According to GGA-PBEsol, a (110) slab of B2 LiMg (9.7 Å film) has an E_surf of 0.71 J/m^2.